Simulation summary

r²SCAN+rVV10 predicts that the 189Os Mössbauer spectrum of sodium silver osmium chloride Na₂AgOsCl₈ (P2/m) has a nuclear quadrupole coupling constant of osmium of 14.27 mm/s, an electric field gradient (EFG) Vzz at osmium nuclei of 20.0 ×10²¹ V/m² and an asymmetry parameter of the electric field gradient at Os of 0.05.

r²SCAN+rVV10 predicts that the 189Os Mössbauer spectrum of Ac3OsBr3 (P21/m) has a nuclear quadrupole coupling constant of osmium of 10.44 mm/s, an electric field gradient (EFG) Vzz at osmium nuclei of 14.7 ×10²¹ V/m² and an asymmetry parameter of the electric field gradient at Os of 0.74.

r²SCAN+rVV10 gives the 189Os Mössbauer spectrum of Y4OsBr4 (C2/c) a nuclear quadrupole coupling constant of osmium of 12.53 mm/s, an electric field gradient (EFG) Vzz at osmium nuclei of 17.6 ×10²¹ V/m² and an asymmetry parameter of the electric field gradient at Os of 0.01.

DFT-r2SCAN predicts that the 189Os Mössbauer spectrum of Nb2NiOsSn2 (I-42d) has a nuclear quadrupole coupling constant of osmium of 2.26 mm/s, an electric field gradient (EFG) Vzz at osmium nuclei of 3.18 ×10²¹ V/m² and an asymmetry parameter of the electric field gradient at Os of 0.00.

r²SCAN+rVV10 predicts that the 189Os Mössbauer spectrum of C₁₀H₁₆Cl₃N₅Os (C2/c) has a nuclear quadrupole coupling constant of osmium of 20.72 mm/s, an electric field gradient (EFG) Vzz at osmium nuclei of 29.1 ×10²¹ V/m² and an asymmetry parameter of the electric field gradient at Os of 0.93.

r²SCAN+rVV10 gives the 189Os Mössbauer spectrum of Br2 O1 Os1 (Immm) a nuclear quadrupole coupling constant of osmium of -26.35 mm/s, an electric field gradient (EFG) Vzz at osmium nuclei of -37.0 ×10²¹ V/m² and an asymmetry parameter of the electric field gradient at Os of 0.18.

DFT-r2SCAN predicts that the 189Os Mössbauer spectrum of lithium osmium oxide LiOsO₄ (P2/c) has a nuclear quadrupole coupling constant of osmium of -11.17 mm/s, an electric field gradient (EFG) Vzz at osmium nuclei of -15.7 ×10²¹ V/m² and an asymmetry parameter of the electric field gradient at Os of 0.21.

r²SCAN+rVV10 gives the 99Ru Mössbauer spectrum of Rb5RuO4 (P4/nmm) a nuclear quadrupole coupling constant of ruthenium of 0.36 mm/s, an electric field gradient (EFG) Vzz at ruthenium nuclei of 4.64 ×10²¹ V/m² and an asymmetry parameter of the electric field gradient at Ru of 0.00.

DFT-r2SCAN gives the 99Ru Mössbauer spectrum of La4RuAg3 (P4/mmm) a nuclear quadrupole coupling constant of ruthenium of 0.11 mm/s, an electric field gradient (EFG) Vzz at ruthenium nuclei of 1.48 ×10²¹ V/m² and an asymmetry parameter of the electric field gradient at Ru of 0.00.

DFT-r2SCAN gives the 189Os Mössbauer spectrum of cesium osmium fluoride Cs₂OsF₆ (I4/mmm) a nuclear quadrupole coupling constant of osmium of 26.86 mm/s, an electric field gradient (EFG) Vzz at osmium nuclei of 37.7 ×10²¹ V/m² and an asymmetry parameter of the electric field gradient at Os of 0.00.

DFT-r2SCAN gives the 189Os Mössbauer spectrum of radium manganese osmium oxide RaMnOsO₆ (C2) a nuclear quadrupole coupling constant of osmium of -12.91 mm/s, an electric field gradient (EFG) Vzz at osmium nuclei of -18.1 ×10²¹ V/m² and an asymmetry parameter of the electric field gradient at Os of 0.14.

r²SCAN+rVV10 gives the 189Os Mössbauer spectrum of sodium osmium chloride NaOsCl₅ (C2/c) a nuclear quadrupole coupling constant of osmium of -13.47 mm/s, an electric field gradient (EFG) Vzz at osmium nuclei of -18.9 ×10²¹ V/m² and an asymmetry parameter of the electric field gradient at Os of 0.60.

r²SCAN+rVV10 predicts that the 189Os Mössbauer spectrum of Tl2OsBr4F2 (C2/m) has a nuclear quadrupole coupling constant of osmium of 11.15 mm/s, an electric field gradient (EFG) Vzz at osmium nuclei of 15.6 ×10²¹ V/m² and an asymmetry parameter of the electric field gradient at Os of 0.04.

DFT-r2SCAN gives the 189Os Mössbauer spectrum of lithium magnesium osmium hydride LiMg₂OsH₇ (P6₃/mmc) a nuclear quadrupole coupling constant of osmium of -0.16 mm/s, an electric field gradient (EFG) Vzz at osmium nuclei of -0.23 ×10²¹ V/m² and an asymmetry parameter of the electric field gradient at Os of 0.00.

DFT-r2SCAN predicts that the 189Os Mössbauer spectrum of Sc3Os2Al (P4/mmm) has a nuclear quadrupole coupling constant of osmium of 1.65 mm/s, an electric field gradient (EFG) Vzz at osmium nuclei of 2.32 ×10²¹ V/m² and an asymmetry parameter of the electric field gradient at Os of 0.00.

r²SCAN+rVV10 predicts that the 189Os Mössbauer spectrum of Cl2 F2 Os1 (Cmmm) has a nuclear quadrupole coupling constant of osmium of 3.79 mm/s, an electric field gradient (EFG) Vzz at osmium nuclei of 5.32 ×10²¹ V/m² and an asymmetry parameter of the electric field gradient at Os of 0.74.

DFT-r2SCAN gives the 189Os Mössbauer spectrum of strontium iron osmium oxide Sr₃Fe₂OsO₉ (P3̄m1) a nuclear quadrupole coupling constant of osmium of 0.48 mm/s.

DFT-r2SCAN gives the 189Os Mössbauer spectrum of barium lutetium osmium oxide Ba₂LuOsO₆ (Fm3̄m) a nuclear quadrupole coupling constant of osmium of -0.12 mm/s, an electric field gradient (EFG) Vzz at osmium nuclei of -0.17 ×10²¹ V/m² and an asymmetry parameter of the electric field gradient at Os of 0.00.

DFT-r2SCAN gives the 189Os Mössbauer spectrum of cesium rubidium osmium fluoride CsRbOsF₆ (P312) a nuclear quadrupole coupling constant of osmium of 32.77 mm/s, an electric field gradient (EFG) Vzz at osmium nuclei of 46.0 ×10²¹ V/m² and an asymmetry parameter of the electric field gradient at Os of 0.12.

DFT-r2SCAN predicts that the 189Os Mössbauer spectrum of barium yttrium osmium oxide Ba₂YOsO₆ (Fm3̄m) has a nuclear quadrupole coupling constant of osmium of -0.11 mm/s, an electric field gradient (EFG) Vzz at osmium nuclei of -0.153 ×10²¹ V/m² and an asymmetry parameter of the electric field gradient at Os of 0.00.

r²SCAN+rVV10 gives the 189Os Mössbauer spectrum of OsTe2Cl12 (P-1) a nuclear quadrupole coupling constant of osmium of 22.42 mm/s, an electric field gradient (EFG) Vzz at osmium nuclei of 31.5 ×10²¹ V/m² and an asymmetry parameter of the electric field gradient at Os of 0.68.

DFT-r2SCAN predicts that the 189Os Mössbauer spectrum of Dy3Os (Pnma) has a nuclear quadrupole coupling constant of osmium of 10.00 mm/s, an electric field gradient (EFG) Vzz at osmium nuclei of 14.0 ×10²¹ V/m² and an asymmetry parameter of the electric field gradient at Os of 0.08.

DFT-r2SCAN predicts that the 189Os Mössbauer spectrum of Lu-Os compound Lu₃Os (Pnma) has a nuclear quadrupole coupling constant of osmium of 8.75 mm/s, an electric field gradient (EFG) Vzz at osmium nuclei of 12.3 ×10²¹ V/m² and an asymmetry parameter of the electric field gradient at Os of 0.30.

DFT-r2SCAN predicts that the 189Os Mössbauer spectrum of iron protactinium osmium oxide FePaOsO₆ (C2/c) has a nuclear quadrupole coupling constant of osmium of 4.49 mm/s, an electric field gradient (EFG) Vzz at osmium nuclei of 6.31 ×10²¹ V/m² and an asymmetry parameter of the electric field gradient at Os of 0.18.

DFT-r2SCAN predicts that the 189Os Mössbauer spectrum of rubidium potassium osmium oxide Rb₂K₂OsO₄ (C2/m) has a nuclear quadrupole coupling constant of osmium of 22.07 mm/s, an electric field gradient (EFG) Vzz at osmium nuclei of 31.0 ×10²¹ V/m² and an asymmetry parameter of the electric field gradient at Os of 0.05.

DFT-r2SCAN gives the 189Os Mössbauer spectrum of lead copper osmium oxide PbCuOsO₅ (C2/c) a nuclear quadrupole coupling constant of osmium of 13.36 mm/s, an electric field gradient (EFG) Vzz at osmium nuclei of 18.8 ×10²¹ V/m² and an asymmetry parameter of the electric field gradient at Os of 0.67.

r²SCAN+rVV10 gives the 189Os Mössbauer spectrum of C9H6O3OsTe (P21/c) a nuclear quadrupole coupling constant of osmium of -24.58 mm/s, an electric field gradient (EFG) Vzz at osmium nuclei of -34.5 ×10²¹ V/m² and an asymmetry parameter of the electric field gradient at Os of 0.03.

DFT-r2SCAN predicts that the 189Os Mössbauer spectrum of PbMgOsO6 (P312) has a nuclear quadrupole coupling constant of osmium of 4.42 mm/s, an electric field gradient (EFG) Vzz at osmium nuclei of 6.20 ×10²¹ V/m² and an asymmetry parameter of the electric field gradient at Os of 0.00.

DFT-r2SCAN predicts that the 189Os Mössbauer spectrum of zirconium osmium germanide ZrOsGe (P6̄2m) has a nuclear quadrupole coupling constant of osmium of 10.12 mm/s, an electric field gradient (EFG) Vzz at osmium nuclei of 14.2 ×10²¹ V/m² and an asymmetry parameter of the electric field gradient at Os of 0.24.

r²SCAN+rVV10 gives the 189Os Mössbauer spectrum of C₄H₁₂FNO₄Os (Aem2) a nuclear quadrupole coupling constant of osmium of 5.62 mm/s, an electric field gradient (EFG) Vzz at osmium nuclei of 7.88 ×10²¹ V/m² and an asymmetry parameter of the electric field gradient at Os of 0.45.

DFT-r2SCAN gives the 189Os Mössbauer spectrum of barium calcium osmium nitride Ba₂CaOsN₄ (Pmmn) a nuclear quadrupole coupling constant of osmium of -18.19 mm/s, an electric field gradient (EFG) Vzz at osmium nuclei of -25.5 ×10²¹ V/m² and an asymmetry parameter of the electric field gradient at Os of 0.17.

DFT-r2SCAN predicts that the 189Os Mössbauer spectrum of barium uranium osmium oxide Ba₂UOsO₈ (P1̄) has a nuclear quadrupole coupling constant of osmium of 6.88 mm/s, an electric field gradient (EFG) Vzz at osmium nuclei of 9.66 ×10²¹ V/m² and an asymmetry parameter of the electric field gradient at Os of 0.73.